{"formula": "trigonal Y3RhAl3Sn2", "sg": "P31m", "xc": "LAK", "density of states within about 0.4 eV of the Fermi level [states/eV per atom]": 0.319}
{"formula": "tetragonal PrCo2B2 (101)", "sg": "I4/mmm", "case": "13.2 Å film", "xc": "PBEsol", "calculated band gap [eV]": 0.0}
{"formula": "AsTe2", "sg": "P-3m1", "case": "(0001) surface, 10.9 Å film", "xc": "HISS", "calculated band gap [eV]": 0.0}
{"formula": "GaAlNAs", "sg": "P2221", "case": "(110) surface, 3.6 Å film", "xc": "TM", "ionization energy [eV]": 5.6}
{"formula": "AsS2", "case": "2D sheet", "xc": "PBEsol", "lattice constant a [Å]": 3.890, "lattice constant b [Å]": 14.11, "height between the outermost atoms [Å]": 2.822}
{"formula": "MgCuSb", "sg": "Pnma", "case": "Zn substituting for Cu, 1 in 8", "xc": "PBEsol", "density of states within about 0.4 eV of the Fermi level [states/eV per atom]": 0.205}
{"formula": "tetragonal Al2TeSe4", "sg": "I4/m", "xc": "r2SCAN", "formation energy [eV/atom]": -0.7}
{"formula": "Ca2Ir3PdGe4", "sg": "P-4m2", "case": "neutral Pd-on-Ca antisite, 30-atom cell", "xc": "r2SCAN", "density of states within about 0.4 eV of the Fermi level [states/eV per atom]": 0.422}
{"formula": "tetragonal Co2Ni3 (110)", "sg": "I4/mmm", "case": "5.2 Å film", "xc": "SevenNet-l3i5 (machine-learned potential)", "surface energy [J/m2]": 2.4}
{"formula": "hexagonal YbCuBi", "sg": "P63mc", "xc": "rev-vdW-DF2", "remark": "doubtful", "density of states within about 0.2 eV of the Fermi level [states/eV per atom]": 0.079}
{"formula": "monoclinic Sr3NiAg", "sg": "C2/m", "xc": "r2SCAN", "density of states within about 0.2 eV of the Fermi level [states/eV per atom]": 0.807}
{"formula": "tetragonal Cr12Ga2Sn", "sg": "I4/m", "xc": "MACE-MPA-0 (machine-learned potential)", "formation energy [eV/atom]": 0.1}